InGaAlP3 (Imm2, #44), +3% biaxial strain in the (001) plane, other dimensions held / MACE-MPA-0 (machine-learned potential) / energy relative to the unstrained cell: 21.95 meV/atom / mean in-plane stress, positive in tension: 4.814 GPa
Sr2ZrSnO6 (P4/mmm) / DFT (r2SCAN) (remark: doubtful: it includes the strain energy of another functional's geometry) / energy of formation: -3.07 eV/atom